DFT results

- TiN(111), with a full layer of O in the places of the next N, removal of one surface atom as Ti(g), surface area of 0.93 nm² per cell: RPBE//r2SCAN+rVV10 (remark: not checked against measurements; an upper bound) energy required for removal at the least strongly held site found, any ligands being taken from the surface 7.78 eV
- 1.9 HF/nm² adsorbed on hydroxylated monoclinic HfO2(001) with an initial bridging-OH coverage of 7.6 nm⁻², removal of one surface atom as H2O(g), surface area of 1.05 nm² per cell: rev-vdW-DF2//r2SCAN+rVV10 (remark: not checked against measurements; an upper bound) energy required for removal at the least strongly held site found, any ligands being taken from the surface 1.18 eV
- InGaZnO4 (amorphous, initially bare) after 2-for-1 substitution of F for O at 6.0 O sites per square nanometer, removal of one surface atom as GaF3(g), surface area of 1.16 nm² per cell: r2SCAN+rVV10 (remark: not checked against measurements; an upper bound; one patch of a glass that a learned potential made) energy required for removal at the least strongly held site found, any ligands being taken from the surface 4.63 eV
- initially bare monoclinic ZrO2(-111), after adsorbing 5.3 HCl per nm², removal of one surface atom as ZrCl4(g), 1.33 nm² cell: HSE06//r2SCAN+rVV10 (remark: not checked against measurements; a rebuilt layer, which a real surface needn't reach; an upper bound) energy required for removal at the least strongly held site found, any ligands being taken from the surface 4.74 eV
- initially bare Al(110), after adsorbing 8.9 F per nm², removal of one surface atom as AlF(g), 0.90 nm² cell: rev-vdW-DF2//r2SCAN+rVV10 (remark: not checked against measurements; a rebuilt layer, which a real surface needn't reach; an upper bound) energy required for removal at the least strongly held site found, any ligands being taken from the surface 2.40 eV
- AlN(10-10), with one NH2 on each top Al and one H on each top N, after adsorbing 6.5 HCl per nm², removal of one surface atom as NH3(g), surface area of 0.93 nm² per cell: RPBE//r2SCAN+rVV10 (remark: not checked against measurements; an upper bound) energy required for removal at the least strongly held site found, any ligands being taken from the surface 0.32 eV
- initially unpassivated molybdenum (110) surface with sulfur adsorbed to an areal density of 3.6 atoms/nm², removal of one surface atom as Mo(g), surface area of 0.84 nm² per cell: r2SCAN+rVV10 (remark: not checked against measurements; an upper bound) energy required for removal at the least strongly held site found, any ligands being taken from the surface 7.27 eV
- fluorinated bixbyite In2O3(111), with 3.4 bridging F per nm², after replacing 0.6 O per nm² by 2 F each, removal of one surface atom as InF3(g), 1.78 nm² cell: HSE06//r2SCAN+rVV10 (remark: not checked against measurements; an upper bound) energy required for removal at the least strongly held site found, any ligands being taken from the surface 6.31 eV
- initially unpassivated ruthenium (0001) surface with chlorine adsorbed to an areal density of 5.3 atoms/nm², removal of one surface atom as Ru(g), surface area of 0.76 nm² per cell: RPBE//r2SCAN+rVV10 (remark: not checked against measurements; an upper bound) energy required for removal at the least strongly held site found, any ligands being taken from the surface 7.12 eV
- F-exchanged Si(100)-(2×1):Cl (one Cl per dimer atom) with 3.4 Cl per nm² converted to F, removal of one surface atom as SiF(g), surface area of 1.18 nm² per cell: RPBE//r2SCAN+rVV10 (remark: not checked against measurements; an upper bound) energy required for removal at the least strongly held site found, any ligands being taken from the surface 5.15 eV
- OH-terminated amorphous Al2O3 (restructured, HCl uptake of 0.9 molecules nm⁻²), removal of one surface atom as H2O(g), surface area of 1.11 nm² per cell: HSE06//r2SCAN+rVV10 (remark: not checked against measurements; a rebuilt layer, which a real surface needn't reach; an upper bound; one patch of a glass that a learned potential made) energy required for removal at the least strongly held site found, any ligands being taken from the surface 1.04 eV
- initially bare InP(110), after adsorbing 6.1 HF per nm², removal of one surface atom as PF3(g), 1.47 nm² cell: RPBE//r2SCAN+rVV10 (remark: not checked against measurements; an upper bound) energy required for removal at the least strongly held site found, any ligands being taken from the surface 0.95 eV
- initially bare wurtzite ZnO(10-10) slab with 4.5 adsorbed HCl per nm², removal of one surface atom as H2O(g), surface area of 1.34 nm² per cell: RPBE//r2SCAN+rVV10 (remark: not checked against measurements; an upper bound) energy required for removal at the least strongly held site found, any ligands being taken from the surface 1.57 eV
- rearranged form of bare β-Ga2O3(010), after adsorbing 2.9 H per nm², removal of one surface atom as H2O(g), 1.37 nm² cell: r2SCAN+rVV10 (remark: not checked against measurements; a rebuilt layer, which a real surface needn't reach; an upper bound) energy required for removal at the least strongly held site found, any ligands being taken from the surface 2.69 eV
- initially unpassivated copper (111) surface with fluorine adsorbed to an areal density of 13.7 atoms/nm², removal of one surface atom as CuF(g), surface area of 0.66 nm² per cell: RPBE//r2SCAN+rVV10 (remark: not checked against measurements; a rebuilt layer, which a real surface needn't reach; an upper bound) energy required for removal at the least strongly held site found, any ligands being taken from the surface 2.10 eV
- initially bare diamond(100), with symmetric dimers (2×1), after adsorbing 11.9 H per nm², removal of one surface atom as CH4(g), 1.01 nm² cell: HSE06//r2SCAN+rVV10 (remark: not checked against measurements; an upper bound; r2SCAN+rVV10's magnetism here may be an artefact) energy required for removal at the least strongly held site found, any ligands being taken from the surface 9.15 eV
- initially bare Si0.5Ge0.5(100), with buckled dimers (p(2×2)), after adsorbing 9.8 F per nm², removal of one surface atom as SiF3(g), surface area of 1.23 nm² per cell: rev-vdW-DF2//r2SCAN+rVV10 (remark: not checked against measurements; a rebuilt layer, which a real surface needn't reach; an upper bound; one random arrangement of the alloy) energy required for removal at the least strongly held site found, any ligands being taken from the surface 2.70 eV
- initially unpassivated gold (100) surface with bromine adsorbed to an areal density of 8.9 atoms/nm², removal of one surface atom as AuBr(g), surface area of 1.34 nm² per cell: rev-vdW-DF2//r2SCAN+rVV10 (remark: not checked against measurements; a rebuilt layer, which a real surface needn't reach; an upper bound) energy required for removal at the least strongly held site found, any ligands being taken from the surface 2.43 eV
- initially unpassivated tungsten (110) surface with chlorine adsorbed to an areal density of 4.7 atoms/nm², removal of one surface atom as WCl4(g), surface area of 0.85 nm² per cell: r2SCAN+rVV10 (remark: not checked against measurements; an upper bound) energy required for removal at the least strongly held site found, any ligands being taken from the surface 10.48 eV
- initially bare Ir(111), after adsorbing 15.7 Br per nm², removal of one surface atom as IrBr2(g), 0.76 nm² cell: r2SCAN+rVV10 (remark: not checked against measurements; a rebuilt layer, which a real surface needn't reach; an upper bound) energy required for removal at the least strongly held site found, any ligands being taken from the surface 3.69 eV
- initially unpassivated rhodium (111) surface with hydrogen adsorbed to an areal density of 16.1 atoms/nm², removal of one surface atom as Rh(g), surface area of 0.75 nm² per cell: rev-vdW-DF2//r2SCAN+rVV10 (remark: not checked against measurements; an upper bound; r2SCAN+rVV10's magnetism here may be an artefact) energy required for removal at the least strongly held site found, any ligands being taken from the surface 7.21 eV
- hydroxylated anatase TiO2(001), with 4.7 terminal OH per nm², after adsorbing 4.7 HF per nm², removal of one surface atom as TiF4(g), 1.28 nm² cell: HSE06//r2SCAN+rVV10 (remark: not checked against measurements; a rebuilt layer, which a real surface needn't reach; an upper bound) energy required for removal at the least strongly held site found, any ligands being taken from the surface 2.74 eV
- initially unpassivated silver (100) surface with bromine adsorbed to an areal density of 12.0 atoms/nm², removal of one surface atom as Ag(g), surface area of 1.33 nm² per cell: r2SCAN+rVV10 (remark: not checked against measurements; a rebuilt layer, which a real surface needn't reach; an upper bound) energy required for removal at the least strongly held site found, any ligands being taken from the surface 3.04 eV
- β-Si3N4(0001) with 6.0 OH and 6.0 NH per nm², after replacing 6.0 OH per nm² by F, removal of one surface atom as SiF4(g), surface area of 1.50 nm² per cell: r2SCAN+rVV10 (remark: not checked against measurements; an upper bound; the starting surface has a lower form) energy required for removal at the least strongly held site found, any ligands being taken from the surface 8.90 eV